First-principles data

With DFT-PBEsol, we obtain for the (10-10) surface of CaCuBi in P-62m (6.2 Å film) (remark: doubtful) an electronic DOS in a window of about ±0.2 eV centered on the Fermi energy of 0.081 states/eV per atom.